Boltzmann equation in r2SCAN+rVV10 run on orthorhombic GaCl₂ (No. 52) finished: mean width of the phonons, as a share of their frequency, at 300 K by the Boltzmann equation in r2SCAN = 15.29 %
Boltzmann equation in r2SCAN run on Ti(CO3)2 (P21/c) (remark: relaxed again to a c axis 7% shorter than its try's) finished: mean width of the phonons, as a share of their frequency, at 300 K by the Boltzmann equation in r2SCAN = 9.10 %
Boltzmann equation in r2SCAN run on monoclinic Gd₂Cu₂As₃O (No. 11), temperature: 300 finished: mean width of the phonons, as a share of their frequency, at 300 K by the Boltzmann equation in r2SCAN = 2.38 %, share of the lattice thermal conductivity that is tunnelling between modes at 300 K by the Boltzmann equation in r2SCAN = 4.21 %
Boltzmann equation in r2SCAN run on trigonal La₃Ga₅SiO₁₄ (No. 143) finished: mean width of the phonons, as a share of their frequency, at 300 K by the Boltzmann equation in r2SCAN = 9.13 %
Boltzmann equation in r2SCAN run on Cd2FeSbO6 (P21/c), temperature: 300 finished: mean width of the phonons, as a share of their frequency, at 300 K by the Boltzmann equation in r2SCAN = 3.19 %, share of the lattice thermal conductivity that is tunnelling between modes at 300 K by the Boltzmann equation in r2SCAN = 13.13 %
Boltzmann equation in r2SCAN+rVV10 run on monoclinic CsBi₅S₈ (No. 12) finished: mean width of the phonons, as a share of their frequency, at 300 K by the Boltzmann equation in r2SCAN = 8.59 %
Boltzmann equation in r2SCAN+rVV10 run on tetragonal ordered Mg₀.₂Hg₀.₈Te (No. 119) finished: mean width of the phonons, as a share of their frequency, at 300 K by the Boltzmann equation in r2SCAN = 9.86 %
Boltzmann equation in r2SCAN+rVV10 run on cubic Tl₃NbSe₄ (No. 217) finished: mean width of the phonons, as a share of their frequency, at 300 K by the Boltzmann equation in r2SCAN = 12.90 %
Boltzmann equation in r2SCAN run on In2Te (P-3m1) finished: mean width of the phonons, as a share of their frequency, at 300 K by the Boltzmann equation in r2SCAN = 7.42 %
Boltzmann equation in r2SCAN+rVV10 run on SnSb2Te3 (P-3m1) finished: mean width of the phonons, as a share of their frequency, at 300 K by the Boltzmann equation in r2SCAN = 2.54 %
Boltzmann equation in r2SCAN run on YO(OH) (P21/m) finished: mean width of the phonons, as a share of their frequency, at 300 K by the Boltzmann equation in r2SCAN = 89.36 %
Boltzmann equation in r2SCAN+rVV10 run on orthorhombic SiSe (No. 36) finished: mean width of the phonons, as a share of their frequency, at 300 K by the Boltzmann equation in r2SCAN = 1.32 %